Within TASK, an interfacial Si dangling bond with two Si and one Ge neighbours at SiO2 on Si0.75Ge0.25(110) coherently strained to Si (d_int = 0.9 Å (in Si0.75Ge0.25, from interface #2)) (remark: one site in one model; the same calculation in HSE06 failed its lab check on Si and SiC) is found to have a U_eff = E(q+1) + E(q−1) − 2E(q) at q = 0 of 1.03 eV.